compound	method	shortest bond from adsorbate Mo to surface Si [Å]	shortest bond from adsorbate Mo to surface Mo [Å]	shortest bond from adsorbate Cl to surface Mo [Å]	longest Mo-Cl bond length within the adsorbate [Å]
MoCl4 adsorbed on Mo/Si-terminated tetragonal MoSi2(110)	rev-vdW-DF2	2.49	3.07	2.51	2.47